amorphous mixed oxide of indium, gallium and zinc in the atomic proportions 2:3:1, O atom (bonded to 2 Ga and 2 Zn; 2.93 Å from the defect) at interstitial H (charge +1; as a hydroxyl; nearest metals Ga at 2.4 Å, Ga at 2.7 Å, In at 2.7 Å, Zn at 2.8 Å and Ga at 2.9 Å) by r²SCAN (remark: such values missed their lab check; a learned potential made the glass) → C_Q(¹⁷O) -1.89 MHz, quadrupolar asymmetry parameter ηQ 0.59